| formula | symmetry | system | theory | result |
|---|---|---|---|---|
| CuGa5Te8 | P-42m | at 600 K | r2SCAN+rVV10 | phonon frequency below which 50% of the heat is carried for a grain size of 100 nm 38 cm⁻¹; phonon frequency below which 90% of the heat is carried for a grain size of 100 nm 72 cm⁻¹ |
| SnSi2As4 | P-42m | at 300 K | DFT-r2SCAN | intragrain lattice thermal conductivity along a for a grain size of 100 nm 7.5 W m-1 K-1; grain-interior phonon thermal conductivity parallel to b at 100 nm grain size 7.5 W m-1 K-1; lattice thermal conductivity κL of an individual 100 nm crystallite along the c axis 4.3 W m-1 K-1 |
| L12 Al3Y | - | free carriers (electrons) | HSE06 + SOC | S at carrier concentration 1e+18 cm⁻³ and T = 300 K 1 μV/K; S at carrier concentration 1e+19 cm⁻³ and T = 300 K 1 μV/K; S at carrier concentration 1e+20 cm⁻³ and T = 300 K 1 μV/K; S at carrier concentration 1e+21 cm⁻³ and T = 300 K 1 μV/K |
| HfMgPt2Sb2 | No. 122 | mobile holes (h⁺) | HSE06 + SOC | S at carrier concentration 1e+18 cm⁻³ and T = 600 K 43 μV/K; S at carrier concentration 1e+19 cm⁻³ and T = 600 K 203 μV/K; S at carrier concentration 1e+20 cm⁻³ and T = 600 K 126 μV/K |